{"formula": "Ho2Ni2Al", "sg": "Immm", "xc": "Meep, on r2SCAN", "wire grid's extinction ratio at 193 nm [dB]": 15.4, "wire grid's transmittance at 193 nm [%]": 26}
{"formula": "Sb2TeI", "sg": "R-3m", "xc": "Meep, on r2SCAN+rVV10", "wire grid's extinction ratio at 193 nm [dB]": 5.2, "wire grid's transmittance at 193 nm [%]": 18}
{"formula": "CdAl4As4S", "sg": "Cm, monoclinic", "xc": "Meep, on r2SCAN with the gap of HSE06", "wire grid's extinction ratio at 193 nm [dB]": 22.6, "wire grid's transmittance at 193 nm [%]": 34}
{"formula": "MgHg2Cd2Te5", "sg": "I-4m2, tetragonal", "xc": "Meep, on r2SCAN with the gap of HSE06", "wire grid's extinction ratio at 193 nm [dB]": 25.0, "wire grid's transmittance at 193 nm [%]": 29}
{"formula": "PrRhIn4", "sg": "Cmcm, orthorhombic", "xc": "Meep, on r2SCAN+rVV10", "wire grid's extinction ratio at 193 nm [dB]": 12.6, "wire grid's transmittance at 193 nm [%]": 29}
{"formula": "rhombohedral Bi2Te3", "sg": "R-3m", "case": "gap: own, wavelength: 193, period: 100, width: 30, height: 150", "xc": "Meep, on r2SCAN with the gap of VASP's r2SCAN+rVV10", "wire grid's extinction ratio at 193 nm [dB]": 9.7, "wire grid's transmittance at 193 nm [%]": 27}
{"formula": "Bi3Te2Se2", "sg": "C2/m", "xc": "Meep, on r2SCAN", "wire grid's extinction ratio at 193 nm [dB]": 4.3, "wire grid's transmittance at 193 nm [%]": 18}
{"formula": "MgCd2Te3", "sg": "Cc, monoclinic", "xc": "Meep, on r2SCAN with the gap of HSE06", "wire grid's extinction ratio at 193 nm [dB]": 25.9, "wire grid's transmittance at 193 nm [%]": 29}
{"formula": "MgB2C2", "sg": "Pnnm", "xc": "Meep, on r2SCAN with the gap of HSE06", "wire grid's extinction ratio at 193 nm [dB]": 21.7, "wire grid's transmittance at 193 nm [%]": 28}
{"formula": "K2Si2S5", "sg": "C2/c", "xc": "Meep, on r2SCAN+rVV10 with the gap of HSE06", "wire grid's extinction ratio at 193 nm [dB]": 34.2, "wire grid's transmittance at 193 nm [%]": 26}
{"formula": "Li2Mn3(BO3)3", "sg": "P-1", "xc": "Meep, on r2SCAN+U with the gap of HSE06", "wire grid's extinction ratio at 193 nm [dB]": 5.6, "wire grid's transmittance at 193 nm [%]": 68}
{"formula": "Ni3(AsO4)2", "sg": "Cmce", "xc": "Meep, on r2SCAN+U with the gap of HSE06", "wire grid's extinction ratio at 193 nm [dB]": 19.6, "wire grid's transmittance at 193 nm [%]": 38}
{"formula": "Zn2Al2S5", "sg": "P21, monoclinic", "xc": "Meep, on r2SCAN+rVV10 with the gap of HSE06", "wire grid's extinction ratio at 193 nm [dB]": 34.0, "wire grid's transmittance at 193 nm [%]": 17}
{"formula": "β′-LiNiPO4", "xc": "Meep, on r2SCAN+U with the gap of HSE06", "wire grid's extinction ratio at 193 nm [dB]": 5.9, "wire grid's transmittance at 193 nm [%]": 67}
{"formula": "Nd5Co2O12", "sg": "C2/m, monoclinic", "xc": "Meep, on r2SCAN", "wire grid's extinction ratio at 193 nm [dB]": 24.7, "wire grid's transmittance at 193 nm [%]": 34}
{"formula": "Bi2Sn2S5", "sg": "P-3m1, trigonal", "xc": "Meep, on r2SCAN+rVV10 with the gap of HSE06", "wire grid's extinction ratio at 193 nm [dB]": 8.5, "wire grid's transmittance at 193 nm [%]": 24}
{"formula": "η-AuSn4", "sg": "Ccce, orthorhombic", "xc": "Meep, on r2SCAN", "wire grid's extinction ratio at 193 nm [dB]": 5.8, "wire grid's transmittance at 193 nm [%]": 26}
{"formula": "Tl2Sn2S5", "sg": "C2/c, monoclinic", "xc": "Meep, on r2SCAN+rVV10 with the gap of HSE06", "wire grid's extinction ratio at 193 nm [dB]": 24.8, "wire grid's transmittance at 193 nm [%]": 30}
{"formula": "Cu3Au7", "sg": "P4/mmm, tetragonal", "xc": "Meep, on r2SCAN", "wire grid's extinction ratio at 193 nm [dB]": 17.6, "wire grid's transmittance at 193 nm [%]": 26}
{"formula": "Bi4InTe7", "sg": "P-3m1, trigonal", "xc": "Meep, on r2SCAN", "wire grid's extinction ratio at 193 nm [dB]": 10.5, "wire grid's transmittance at 193 nm [%]": 24}